Calculated properties

Crystal & Space group & Case & Method & Remark & Result \\
\hline
Cl-terminated m-HfO₂(-111) (9.2 Cl nm⁻²) & - & reaction HfH3* + Cl* → Hf vacancy + HfH3Cl(g) at a top Hf atom (originally bonded to 4 O and 3 Cl), 1.31 nm² cell & r2SCAN+rVV10 & not checked against measurements; includes the strain of a crowded layer; may include a rearrangement of the surface & energy required for desorption of the etch product 5.68 eV \\
rock-salt TiC & Fm-3m & Sn on Ti's site & DFT-PBEsol & not checked against measurements & elastic dipole P, with Pij = P δij (positive for expansion of the host) 11.0 eV \\
amorphous SiO2 with 4.1 OH per nm² & - & reaction O-H* + HfCp(NMe2)3 → O-Hf(C5H5)(NMe2)2* + HNMe2 (HfCp(NMe2)3 = (cyclopentadienyl)tris(dimethylamido)hafnium) at a full inhibitor layer of methanesulfonic acid (bound by MeSO3H + OH* → CH3SO3* + H2O; 3.4 per nm²), less one molecule per cell,, 1.45 nm² cell & optB88-vdW//r2SCAN+rVV10 & not checked against measurements; a spectator ligand has slipped on or left its metal; one patch of a glass that a learned potential made; the slab has a lower form & energy change of reaction from isolated reactants to adsorbed products -0.77 eV \\
gaseous VO2(OH) & - & name: hydroxodioxovanadium & CCSD(T)//ωB97X-D3(BJ) & not checked against measurements; spin-contaminated & IE_v 11.39 eV \\
an isolated pair of neutral Si and Bi atoms & - & lowest electronic state found, relative to the separate atoms & scalar-relativistic CCSD(T) & not checked against measurements & pair interaction energy at an interatomic distance of 0.5 Å 1726.6 eV; pair interaction energy at an interatomic distance of 0.6 Å 984.8 eV; pair interaction energy at an interatomic distance of 0.7 Å 598.5 eV; pair interaction energy at an interatomic distance of 0.8 Å 368.4 eV; pair interaction energy at an interatomic distance of 0.9 Å 229.3 eV \\
Ca₂Cu₆P₅ & I4/mmm, tetragonal & r2SCAN structure & DFT-r2SCAN & - & product of bulk resistivity and electron mean free path for current along a, with constant mean free path 26.1 ×10⁻¹⁶ Ω m²; ρ₀λ product along c (constant mean free path approximation) 49.5 ×10⁻¹⁶ Ω m²; ρλ product (constant mean free path, from the direction-averaged conductivity) 31.0 ×10⁻¹⁶ Ω m² \\
bare zinc-blende ZnS(110) & - & recoil ejection of S from the surface, kick along the outward normal to the S atom, which has 3 S-Zn bonds to the surface and lies 0.01 Å below the highest atom, 1.22 nm² cell at 0 K & DFT-r2SCAN & not checked against measurements & unrelaxed binding energy of S (cost of removal as a neutral atom, all atoms fixed) 6.72 eV \\
gaseous RuFCl & - & name: chlorofluororuthenium & ωB97M-V//ωB97X-D3(BJ) & - & change in cation energy upon geometry optimization from the neutral structure -0.34 eV; anion energy change on optimisation from the neutral molecule's geometry -0.10 eV \\
Pca2₁ HfO₂ with 18.8% Sn on the cation sites & - & stress-free, one quasi-random Hf26Sn6O64 cell, single domain, axis 1 the long one and 3 along the polarization as counted from fluorite & DFT-r2SCAN & not checked against measurements & piezoelectric coefficient e33 -2.53 C/m²; piezoelectric coefficient e31 -4.28 C/m²; piezoelectric coefficient e32 -2.18 C/m²; piezoelectric coefficient e15 -0.72 C/m²; piezoelectric coefficient e24 0.28 C/m² \\
Ru(0001) whose terrace holds 1.0 Br atoms per nm² & - & etch step *Ru + *Br → RuBr(g) (the Ru is an adatom, and takes Br from the terrace), 1.01 nm² cell & r2SCAN+rVV10 & not checked against measurements; the open-shell product is less sure & maximum energy climb along the path through desorption, from any state to a later one 5.77 eV \\
silicon-rich amorphous SiN:H network in which H makes up 13% of the atoms (Si₅₂N₅₆H₁₆ cell) & - & reaction Si-Si + H2O → Si-OH + H-Si of one molecule with one Si-Si bond, at one 2.58 Å bond picked as typical, with the attacked Si bonded to 3 N and 1 Si, and the leaving Si to 3 N and 1 Si at angles of 100°, 117° and 123° to the bond & r2SCAN+rVV10 & this method missed its lab check on reaction energies; the glass is a bond-switching model; other bonds change too & ΔrE relative to the infinitely separated molecule and glass, negative if exoergic 0.18 eV \\
an O vacancy with added 2 H near the interface of amorphous Al2O3 on amorphous InGaZn4O7 & - & 5.2 Å into the amorphous Al2O3 from interface 1 & DFT-HSE06 & one site in one model; one charge is only metastable; includes a wider rearrangement of the stack; this method missed its lab check & thermodynamic transition level ε(+2/+1) relative to the valence band maximum of amorphous InGaZn₄O₇ 6.37 eV; thermodynamic transition level ε(+2/0) relative to the valence band maximum of amorphous InGaZn₄O₇ 3.42 eV \\
dissociation of gaseous B(SiH₃) into B and SiH₃ & - & - & r2SCAN-D4//ωB97X-D3(BJ) & not checked against measurements; a structure keeps a stray imaginary mode & bond cleavage energy at 0 K 2.50 eV \\
amorphous InGaZnO4 of low density (5.53 g/cm³) & - & Zn atom (bonded to 4 O at 1.88 to 2.03 Å), defect-free, quenched sample 2 & HSE06 on r2SCAN geometries & such values missed their lab check; a learned potential made the glass & nuclear quadrupole coupling constant C_Q of ⁶⁷Zn -26.5 MHz \\
interstitial hydrogen near the SiO₂-on-Si₀.₇₅Ge₀.₂₅(110) interface, Si₀.₇₅Ge₀.₂₅ strained to Si & - & 5.2 Å into the amorphous SiO2 from interface 2, bonded to 1 O at charge +1, bonded to 1 Si at charge -1 & DFT-HSE06 & one site in one model & net spin moment, q = -1 0.00 μ_B; nearest-neighbor distance of the H atom, to Si, charge state -1 1.482 Å; intrinsic atomic orbital charge, H atom, q = -1 -0.21 e \\
O_i in a-In-Ga-Zn-O (In:Ga:Zn = 1:3:6) & - & mean over sites & DD-PBE0 & a learned potential made the glass; not checked against measurements, and a related check on crystals missed & (2-/0) level's depth below the conduction band minimum 1.63 eV; (2-/0) level relative to the valence band maximum 2.07 eV \\